Rb2WClI2Br3 (space group Fmm2), +1% uniaxial strain along [100]; DFT (r2SCAN); maximum distance from Rb to its first-shell neighbors: 3.907 Å
orthorhombic Pt3Rb2S4 (space group Fmmm); DFT-PBEsol; maximum distance from Rb to its first-shell neighbors: 4.477 Å
Rb4Te3Se (space group Pm), +1.5% biaxial strain in the (001) plane; hybrid DFT (HSE06); maximum distance from Rb to its first-shell neighbors: 4.385 Å; relative change in the (001) interplanar spacing: -1.080 %
monoclinic ordered Rb1.5K0.5CaPb (space group Pm), +1.5% isotropic strain within the (100) plane; DFT (r2SCAN); maximum distance from Rb to its first-shell neighbors: 4.801 Å; relative change in the (100) interplanar spacing: -1.372 %
orthorhombic RbTe (space group Pbam), +2.4% axial strain in the [100] direction; DFT-PBEsol; maximum distance from Rb to its first-shell neighbors: 3.961 Å; average strain perpendicular to the loading direction: -0.466 %
monoclinic ordered Cs0.75Rb0.25SnBi (space group Cm), -3% axial strain in the [001] direction; DFT (r2SCAN); maximum distance from Rb to its first-shell neighbors: 3.844 Å; average strain perpendicular to the loading direction: 0.919 %